Simulation summary

We ran HSE06 + spin-orbit coupling on hole-type charge carriers in chalcopyrite AgInTe2 and found that its Seebeck coefficient at 600 K (doping 1e+18 per cm³) is 537 μV/K, its Seebeck coefficient at 600 K (doping 1e+19 per cm³) is 342 μV/K, its Seebeck coefficient at 600 K (doping 1e+20 per cm³) is 165 μV/K and its Seebeck coefficient at 600 K (doping 1e+21 per cm³) is 56 μV/K.
We ran r²SCAN on CaO2Zn in P3121 (remark: signs depend on the cell's orientation) and found that its second-harmonic coefficient (d11) is 2.11 pm/V.
When Ba3NaS6Ta in R-3c (for T = 600 K) is calculated with r2SCAN+rVV10, the frequency below which heat is carried in 100 nm grains (50%) is 39 cm-1 and the frequency below which heat is carried in 100 nm grains (90%) is 103 cm-1.
We ran r²SCAN on LaMgPd in P-62m and found that its electron phonon coupling lambda is 0.57, its three lowest branches share of lambda is 24 %, its superconducting temperature is 1.3 K, its superconducting temperature anisotropic is 1.4 K, its superconducting temperature by McMillan's formula is 1.5 K and its superconducting temperature by Allen and Dynes formula is 1.5 K.